DFT results

alpha-Al2O3 in R-3c, interstitial N, charge +1, spin 1, about C1 symmetry, nucleus: Al with 5 O at 1.78 to 2.00 Å and 1 N at 1.90 Å, 1.9 Å from the atom with the most spin | HSE06 hybrid DFT (remark: a lower, rearranged state exists; the ground state is unsure; the sign means little, as η is near 1) | quadrupole coupling eQVzz/h of ²⁷Al -6.34 MHz | field-gradient asymmetry η 0.91
AlN (aluminum nitride), vacancy-H pair (V_Al–Hᵢ), charge +1, spin 3/2, about Cs symmetry, nucleus: Al with 4 N at 1.87 to 1.88 Å, 1.88 Å from the atom with the most spin, mean of 2 alike, the lower in isotropic coupling's size of 2 such | HSE06 hybrid DFT (remark: a state with opposed spins is lower; the ground state is unsure; the sign means little, as η is near 1) | quadrupole coupling eQVzz/h of ²⁷Al -3.17 MHz | field-gradient asymmetry η 0.95